First-principles data

[DFT-r2SCAN] Ca2SeF2 (space group P-3m1): ΔH_f = -3.4 eV/atom
[MS-B86bl] Sc2CuInO5 (space group P3m1) (remark: doubtful: it includes the strain energy of another functional's geometry): ΔH_f = -2.1 eV/atom
[DFT (LDA)] CdHg2ZnO4 (space group Cmmm): ΔH_f = -1.2 eV/atom
[DFT-r2SCAN] Mn2P (space group P63/mmc): ΔH_f = 0.1 eV/atom
[DFT-r2SCAN] Fe4MnPd3 (space group P4/mmm): ΔH_f = -0.1 eV/atom
[r²SCAN+rVV10] MoRu3Si2 (space group P4/mmm): ΔH_f = -0.5 eV/atom
[DFT-PBEsol] In3Ga2Sb2As3 (space group Cm): ΔH_f = -0.2 eV/atom
[DFT (LDA)] In4SnC2Se (space group P-6m2) (remark: doubtful: it includes the strain energy of another functional's geometry): ΔH_f = 0.6 eV/atom
[RPA@r²SCAN] CaAgO2 (space group P4/mmm): ΔH_f = -1.6 eV/atom
[vdW-DF2] LaZrPd2Ge2 (space group P-3m1): ΔH_f = -0.8 eV/atom
[DFT-PBEsol] Ca4SSe3 (space group Cmmm): ΔH_f = -2.1 eV/atom
[DFT-PBEsol] BiAs2Te3 (space group P-3m1) (remark: doubtful: it includes the strain energy of another functional's geometry): ΔH_f = 0.0 eV/atom